Simulation summary

[LAK on r2SCAN geometries] amorphous indium-zinc oxide (1:5 In:Zn), O atom (bonded to 1 In and 3 Zn; 3.73 Å from the defect) at an O vacancy (charge 0; the missing O was bonded to 4 Zn; nearest metals Zn at 1.4 Å, Zn at 1.7 Å, Zn at 2.1 Å, Zn at 2.5 Å and Zn at 3.6 Å) (remark: such values missed their lab check; a learned potential made the glass): ¹⁷O NMR quadrupolar coupling parameter C_Q = 5.48 MHz
[rev-vdW-DF2] acac(ads) + N₂H₄(ads) → Hacac(ads) + NH₂NH(ads) on Ru(101̄1), Hacac: acetylacetone (enol), acac: acetylacetonate (remark: this method missed its lab check; the barrier may be too low, as DFT didn't follow the whole path): activation energy Ea (reference: reactants adsorbed separately) = 0.84 eV